First-principles data

Task: estimate the HSE06, on the structure from r2SCAN, of the electrons alone, at long wavelengths result for Ti2La3Ge4N11 (P4_2bc).
Answer: Δn (HSE06) 0.020 and HSE06 refractive index 2.376

Q: What does DD-r2SCANH with spin-orbit coupling give for KSi3As3 (Pmn2_1)?
A: The theoretical band gap is 1.68 eV.

Q: What does r²SCAN give for Ni2MnGe3 (Pnma)?
A: The mean linear thermal expansion coefficient at 300 K within the full quasi-harmonic approximation (r2SCAN) is 14.2 10⁻⁶/K, the r²SCAN fraction of the positive part of CTE(300 K) compensated by modes with γ_i < 0 is 0.00 % and the abs(mean α_L − 21 × 10⁻⁶/K) at 300 K (r²SCAN) is 7.8 10⁻⁶/K.

Task: estimate the r2SCAN+rVV10 result for SnZnNa2O4 (Pc).
Answer: E_f -1.76 eV per atom

Q: What does r²SCAN give for Be2AcSmO5 (Cc) (remark: 4f moments left out)?
A: The net magnetization is 0.00 Bohr magnetons per atom.

Q: What does r²SCAN give for SnIn3O6 (R-3)?
A: The incompressibility is 152 GPa.

Task: estimate the rev-vdW-DF2 result for Pt7Se8 (P-3m1).
Answer: E_f -0.30 eV per atom

Q: What does HSE give for MoSi2-type Al2Fe (I4/mmm)?
A: The theoretical band gap is 0.00 eV.

Task: estimate the r2SCAN, from the optical spectrum result for Al5ZnAs6 (P31m).
Answer: free-carrier plasma frequency ω_p 2.26 eV

Task: estimate the r²SCAN result for the ordered Sn0.5Ge0.125Si0.375(110) surface (P-43m) (remark: may be polar).
Answer: γ_surf 1.01 J m-2

Q: What does r²SCAN give for Pr2Cs4Se3S4 (P2)?
A: The E_f is -1.64 eV per atom.

Task: estimate the r²SCAN result for the pyrochlore indium digermanate(331) surface (remark: may be polar).
Answer: γ_surf 1.52 J m-2